First-principles data

C7H5N3O6 [P-1, No. 2] was studied in HSE06+D3, where its lattice constant a equals 7.711 Å, its lattice constant b equals 8.281 Å, its lattice constant c equals 8.647 Å, its density equals 1.717 g/cm³ and its mean distance to the nearest neighbour equals 1.200 Å.
CaPtP6 [C2/m, No. 12] was studied in DFT (PBEsol), where its formation energy equals -0.44 eV per atom.
Within DFT (r2SCAN), La2Pt5Si2 [P4/mmm, No. 123] (on the lattice of Y2Pt5Si2) is found to have a bulk modulus of 209 GPa.
Within PET-OMat-S (machine-learned potential), Ti2CoNiGe2 [Pmc21, No. 26] (on the lattice of Ti2CoIrGe2) is found to have a bulk modulus of 123 GPa.
beta-GaS was studied in MS1, where its calculated band gap equals 2.14 eV. Experiment gives it a band gap of 2.5 eV.
Ni4Au2CuAgPb8 [C2/m, No. 12] (at 2 GPa) was studied in DFT (r2SCAN), where its density of states within about 0.4 eV of the Fermi level equals 0.522 states/eV per atom.
LiCaBN2 [I-4m2, No. 119] was studied in PET-OMAD-S (machine-learned potential) (remark: without LO-TO splitting), where its highest zone-center phonon frequency equals 1662 cm⁻¹.
BeSiN2 [Pca21, No. 29] was studied in HSE06@PBE, where its calculated smallest direct gap equals 6.138 eV.
NbNiSi3 [Cmmm, No. 65] (+0.8% uniaxial strain along [001]) was studied in HISS, where its calculated band gap equals 0.00 eV.
ScBiH2ClI3 [P3m1, No. 156] was studied in DFT-LDA, where its calculated band gap equals 0.54 eV.
Within DFT (r2SCAN), Mg2STe [Pmc21, No. 26] is found to have a formation energy of -1.33 eV per atom.
Within DFT (r2SCAN), Au2SnSb [Imma, No. 74] is found to have a volume of 23.1 Å³ per atom.
AlSiO3 [P-31m] (+1% biaxial strain in the (0001) plane) was studied in hybrid DFT (HSE06), where its calculated band gap equals 6.77 eV.
La2CoAg [R3m, No. 160] was studied in DFT (PBEsol), where its volume equals 25.6 Å³ per atom.
Within hybrid DFT (HSE06), LaCuF4 [P4/mmm, No. 123] is found to have a formation energy of -3.20 eV per atom.
Within DFT (PBEsol), Ta3W3Mo2 [Immm, No. 71] is found to have a bulk modulus of 268 GPa.